LaCu4Ga (space group F-43m) | r2SCAN | energy above hull: 83 meV/atom | cohesive energy: 3.92 eV/atom | density: 8.13 g/cm³